Computed values

HISS predicts that Ga_Si near the interface of the Si3N4-capped polar faces of Al0.25Ga0.75N (0.8 Å into the amorphous Si3N4 from interface 2, the N face, (000-1), of Al0.25Ga0.75N against Si3N4, at a site bonded to 4 N, Fermi level at the VBM of Al0.25Ga0.75N, against α-Ga and Si) (remark: one site in one model; a hybrid's energy for a metal is a doubtful reference; not checked against measurements) has an E_f (q = 0) of 3.48 eV and an E_f (q = -1) of 4.92 eV.
rev-vdW-DF2 gives Al(CH3CH(CH2)CH3)F adsorbed on Al-terminated NiAl(100) (remark: this method missed its lab check) a reaction energy to form it from solid aluminum and gaseous CH4, HF and H2 of -0.51 eV.
r2SCAN+rVV10//rev-vdW-DF2 predicts that CH2C(O)CHC(CH2)O adsorbed on the Ir(100) surface (remark: the same calculation in rev-vdW-DF2 missed its lab check) has a formation energy taking CH4(g), H2O(g) and H2(g) as reference states of 4.05 eV.
RPBE//rev-vdW-DF2 predicts that SiH2CH3 adsorbed on a silicon-terminated NbSi2(10-12) slab precovered with 5.2 iodine atoms per nm² (1.53 nm² cell) (remark: the same calculation in rev-vdW-DF2 missed its lab check on clean surfaces; the layer rearranges into a higher form than its reference, and a lower one may exist) has a formation energy taking CH4(g), SiH4(g) and H2(g) as reference states of 0.47 eV and a weakening of adsorption relative to the clean surface (positive if weaker) of 0.55 eV.
DFT-HSE06 gives O_i point defect near the interface of a-Al2O3 on a-In3GaZn2O8 (3.6 Å into the amorphous Al2O3 from interface 1, bonded to 1 Al + 1 In + 1 O at charge +1, bonded to 3 Al at charge -2, Fermi level at the VBM of amorphous In3GaZn2O8, against O2 molecules) (remark: one site in one model; its depth differs with its charge; not checked against measurements) an E_f (q = +1) of 0.53 eV.
DFT-r2SCAN predicts that H_i near the interfaces of the ZrO2/SiO2/Si(001) stack (1.6 Å into the amorphous ZrO2 from interface 3, the second interface of SiO2 with ZrO2, bonded to 1 O at charge +1, bonded to 2 Zr at charge -1, Fermi level at the VBM of Si, against H2 molecules) (remark: one site in one model; not checked against measurements) has an E_f (q = +1) of 0.30 eV.
RPBE//rev-vdW-DF2 predicts that SiCl2CH3 surface species on a Mo5Si3(110) slab with silicon termination (remark: the same calculation in rev-vdW-DF2 missed its lab check) has an E_f (vs. CH4(g), SiH4(g), HCl(g), H2(g)) of -1.21 eV.
r2SCAN+rVV10//rev-vdW-DF2 gives AlBrCl adsorbed on Al-terminated D023-ZrAl3(110) (remark: the same calculation in rev-vdW-DF2 missed its lab check) a reaction energy to form it from solid aluminum and gaseous HBr, HCl and H2 of -3.58 eV.
rev-vdW-DF2 gives an adsorbed H atom on Si-terminated tetragonal WSi2(112) in the presence of preadsorbed O (7.2 atoms nm⁻²) (1.24 nm² cell) (remark: this method missed its lab check on clean surfaces; the surface itself rearranges; the layer rearranges into a lower form than its reference; the search may have missed a lower arrangement of the layer; may include a further rebuilding of the surface) a ΔE_f (vs. H2(g)) of -0.48 eV and a weakening of adsorption relative to the clean surface (positive if weaker) of 0.09 eV.
rev-vdW-DF2 predicts that CH2CHCH2 on Si-terminated NiSi2(111) with 2.6 preadsorbed Si atoms per nm² (1.15 nm² cell) (remark: this method missed its lab check on clean surfaces) has a ΔE_form (ref. CH4(g) and H2(g)) of 2.30 eV and a weakening of adsorption relative to the clean surface (positive if weaker) of 0.11 eV.
DFT-HSE06 predicts that N_O near the a-Al2O3/a-InGa3Zn2O8 interface (2.5 Å into the amorphous InGa3Zn2O8 from interface 1, at a site bonded to 2 Ga + 2 Zn, Fermi level at the VBM of amorphous InGa3Zn2O8, against N2 molecules and O2 molecules) (remark: one site in one model; not checked against measurements) has an E_f (q = 0) of 4.65 eV and an E_f (q = -1) of 6.30 eV.
RPBE//rev-vdW-DF2 predicts that CH3C(CH)NCCHN adsorbed on Co/Si-terminated CoSi2(110) (remark: the same calculation in rev-vdW-DF2 missed its lab check) has a formation energy taking CH4(g), NH3(g) and H2(g) as reference states of 7.81 eV.
DFT-r2SCAN gives interstitial Si near the interface of Si4O5N2 on Si(001) (0.3 Å into the amorphous Si4O5N2 from interface 1, bonded to 1 N + 3 Si at charge +2, bonded to 1 O + 2 Si at charge -2, Fermi level at the VBM of Si, against Si) (remark: one site in one model; includes a wider rearrangement of the stack; a charge may be bound only by the small cell; not checked against measurements) an E_f (q = -1) of 2.94 eV.
r2SCAN+rVV10//rev-vdW-DF2 predicts that SiCl2N(CH3)2 adsorbed on the Si/Ti-terminated Ti5Si3(0001) surface (remark: the same calculation in rev-vdW-DF2 missed its lab check; run without spin, with rev-vdW-DF2's change with spin added; the program warned about an electronic state) has a ΔE_form against gas-phase CH4, NH3, SiH4, HCl and H2 of -3.32 eV.
DFT-r2SCAN predicts that the H interstitial near the SiO2/4H-SiC(11-20) interface (4.3 Å into the amorphous SiO2 from interface 1, bonded to 1 O at charge +1, bonded to 1 Si at charge -1, Fermi level at the VBM of 4H-SiC, against H2 molecules) (remark: one site in one model; not checked against measurements) has an E_f (q = -1) of 3.44 eV.
DFT-HSE06 gives amorphous Ga-Zn-O (Ga:Zn = 5:1) containing one interstitial N2 molecule (mean over sites beside voids, Fermi level at the conduction band minimum, against N2 gas) (remark: a learned potential made the glass; not checked against measurements; without dispersion) an E_f (q = 0) of 1.38 eV.
optB88-vdW//rev-vdW-DF2 gives NH2NH on the hfac-covered Ru(0001) surface (1.3 hfac nm⁻²) (1.59 nm² cell, hfac: hexafluoroacetylacetonate) (remark: the same calculation in rev-vdW-DF2 missed its lab check on clean surfaces) a ΔE_form (ref. NH3(g) and H2(g)) of -0.38 eV.
HISS predicts that interstitial hydrogen near the interface of amorphous SiO2 on (-201) β-Ga2O3 (5.2 Å into the β-Ga2O3 from interface 2, bonded to 1 O at charge +1, bonded to 2 Ga at charge -1, Fermi level at the VBM of β-Ga2O3, against H2 molecules) (remark: one site in one model; not checked against measurements) has an E_f (q = +1) of -3.42 eV and an E_f (q = -1) of 5.86 eV.
HISS gives a single Ge vacancy in the near-interface region of HfO2 on (001)-oriented Ge (7.5 Å into the Ge from interface 1, the upper (001) face of Ge against HfO2, at a site bonded to 4 Ge, Fermi level at the VBM of Ge, against Ge) (remark: one site in one model; includes a wider rearrangement of the stack; not checked against measurements) an E_f (q = +1) of 3.71 eV.
DFT-r2SCAN predicts that interstitial H in amorphous Sn-Zn-O with an Sn/Zn atomic ratio of 2/1 (mean over sites, Fermi level at the conduction band minimum, against ½H2) (remark: a learned potential made the glass; not checked against measurements; some of its traps are shallow in r2SCAN, and may ionise in a larger cell) has an E_f (q = -1) of 0.63 eV.
RPBE//rev-vdW-DF2 predicts that Ni(acac) adsorbed on Al-terminated Ni2Al3(10-11) (acac: acetylacetonate) (remark: the same calculation in rev-vdW-DF2 missed its lab check) has a reaction energy to form it from solid nickel and gaseous CH4, H2O and H2 of 4.08 eV.
DFT-HSE06 gives an O vacancy near the interface of Al2O3 on SiO2 on Si(001) (0.9 Å into the amorphous SiO2 from interface 4, the lower (001) face of Si against SiO2, at a site bonded to 2 Si, Fermi level at the VBM of Si, against O2 molecules) (remark: one site in one model; includes a wider rearrangement of the stack; not checked against measurements) an E_f (q = +2) of 6.73 eV.
HISS predicts that B_i point defect near the interface of a-Al2O3 on a-InGaZn4O7 (1.2 Å into the amorphous InGaZn4O7 from interface 1, bonded to 3 O at charge +3, bonded to 3 O at charge +1, Fermi level at the VBM of amorphous InGaZn4O7, against α-rhombohedral B) (remark: one site in one model; includes a wider rearrangement of the stack; not converged with the cell's size; not checked against measurements) has an E_f (q = +1) of -3.06 eV.
DFT-r2SCAN gives a single Ge vacancy in the near-interface region of GeO2 on (001)-oriented Ge (7.9 Å into the Ge from interface 1, at a site bonded to 4 Ge, Fermi level at the VBM of Ge, against Ge) (remark: one site in one model; not converged with the cell's size; not checked against measurements) an E_f (q = +1) of 3.32 eV, an E_f (q = -1) of 2.74 eV, an E_f (q = -2) of 2.75 eV and an E_f (q = -3) of 3.27 eV.